{"compound": "thallium zinc iodide (TlZn₂I₅)", "space_group": "C2, no. 5", "method": "r2SCAN", "enthalpy of formation [eV per atom]": -0.84}